First-principles data

KEuSiS₄ [P2₁/m]
functional: SCAN+rVV10
electronic DOS in a window of about ±0.4 eV centered on the Fermi energy: 0.639 states/eV per atom
spin polarisation in the vicinity of the Fermi level: 79.05 %
maximum local spin moment: 6.331 μB

SnGe₃ [R3m], neutral tin self-interstitial, 32-site supercell
functional: DFT-PBEsol
electronic DOS in a window of about ±0.4 eV centered on the Fermi energy: 0.184 states/eV per atom

LaZnAl [C2/m], neutral Zn-on-Al antisite, 24-atom cell
functional: TM
electronic DOS in a window of about ±0.4 eV centered on the Fermi energy: 0.594 states/eV per atom

BaCuAs [P6₃/mmc], neutral arsenic-site vacancy, 24-site supercell
functional: r²SCAN+SOC
electronic DOS in a window of about ±0.4 eV centered on the Fermi energy: 0.372 states/eV per atom

Nb₄CoAg₂ [Cmmm]
functional: r²SCAN+rVV10
electronic DOS in a window of about ±0.4 eV centered on the Fermi energy: 0.958 states/eV per atom
excess enthalpy over a mechanical mixture of P6/mmm Nb₄Co₃ and P6/mmm Nb₄Ag₃: 74.23 meV atom⁻¹

Li2Ta3N5 [C2/m], Nb substituting for Ta (site 2 of 3), 16.7% Nb
functional: BLYP
electronic DOS in a window of about ±0.4 eV centered on the Fermi energy: 0.161 states/eV per atom

HfFeIr₂Co₂Ga₂ [P4̄m2]
functional: BEEF-vdW
electronic DOS in a window of about ±0.4 eV centered on the Fermi energy: 0.494 states/eV per atom
spin polarisation in the vicinity of the Fermi level: -39.12 %
maximum local spin moment: 2.709 μB

Sn₅BiSe₆ [C2/m], aluminum substitutional on tin (site 3 of 3), on 1 of 20 sublattice sites
functional: DFT-PBEsol
remark: doubtful: it relaxed to a cell whose proportions differ from the given one's by over 8%
electronic DOS in a window of about ±0.4 eV centered on the Fermi energy: 0.320 states/eV per atom